DD-PBE0 on HSE06 geometries gives the complex formed by fluorine on the oxygen site and a vacant germanium site in α-quartz GeO2 (space group P3_121, no. 152) (charge 0, spin 1/2, about C1 symmetry, nucleus: Ge with 4 O at 1.73 to 1.74 Å, 4.39 Å from the atom with the most spin) (remark: the isotropic part lacks core polarization) an isotropic component of the germanium-73 hyperfine tensor of 0.78 MHz and a ⁷³Ge axial hyperfine parameter b (defined by A∥ = a + 2b) of -0.01 MHz.
PBEsol on HSE06 geometries predicts that an interstitial vanadium atom in diamond-cubic Ge (space group Fd-3m, no. 227) (at the measured lattice, charge +1, spin 2, about Td symmetry, nucleus: Ge with 4 Ge at 2.43 to 2.51 Å and 1 V at 2.57 Å, 2.57 Å from the atom with the most spin, mean of 4 alike) (remark: not a gapped ground state in this method; the isotropic part lacks core polarization) has an isotropic component of the germanium-73 hyperfine tensor of 0.45 MHz and a ⁷³Ge axial hyperfine parameter b (defined by A∥ = a + 2b) of 0.14 MHz.